Simulation summary

crystal & space group & system & functional & remark & result \\
\hline
unfunctionalized (0001) face of hexagonal La$_2$O$_3$ & - & S atom (bonded to H and C, and to La of the surface) of intact adsorbed EtSH, coverage = 0.83/nm2 & r2SCAN on r2SCAN+rVV10 geometries & at best metastable, as a reacted form is lower; a little less sure, as it converged slowly & QTAIM charge of S in the presence of the core hole, including the hole's charge -0.03 e; gain in QTAIM electron population of the adsorbate due to the core hole (exaggerates the charge transfer) 0.13 \\
one additional S atom incorporated in an amorphous Ti$_{37}$Al$_{27}$C$_{36}$ matrix & - & in one cell, at the highest saddle of the easiest endless path, with nearby atoms Al 2.39, Al 2.41, Ti 2.45, Ti 2.45, Ti 2.55, Al 2.74 Å away & r²SCAN & a learned potential made the glass & net Bader charge of the sulfur atom -1.72 e; approximate partial volume of S 19.0 Å3; maximum host-atom displacement (Al atom) 2.21 Å \\
clean Ge(100)-p(2×2) with buckled dimers & - & S atom (bonded to 2 H, and to Ge of the surface) of intact adsorbed H2S, coverage = 0.78/nm2 & r2SCAN on r2SCAN+rVV10 geometries & less sure, as electrons probably drifted into a level that the hole pulls down & QTAIM charge of S in the presence of the core hole, including the hole's charge -0.10 e; gain in QTAIM electron population of the adsorbate due to the core hole (exaggerates the charge transfer) 0.50 \\
zincblende SZn & - & Na-Cl pair ($\mathrm{Na_{Zn}}$–$\mathrm{Cl_{S}}$), charge 0, atom: S with 3 Zn at 2.28 Å and 1 Na at 2.56 Å, 2.6 Å from the defect & r²SCAN & - & ground-state Bader charge of S -1.02 e; defect-induced change in the Bader charge on sulfur -0.08 e \\
NW & Pm$\bar{3}$m, #221 & $\mathrm{S_{i}}$ diffusion, in its equilibrium configuration S kicks out a host N and occupies its site, at the rate-limiting transition state for 3D diffusion, S coordinated by 5 N and 4 W, host N displaced off-lattice & r²SCAN & - & S Bader charge -0.50 e; QTAIM atomic basin volume of S 12.8 Å3 \\
wurtzite AlN & P6$_3$mc, #186 & S-Ca pair ($\mathrm{S_{N}}$–$\mathrm{Ca_{Al}}$), charge 0, atom: S with 3 Al at 2.18 Å and 1 Ca at 2.47 Å, part of the defect & r²SCAN & - & ground-state Bader charge of S -1.62 e \\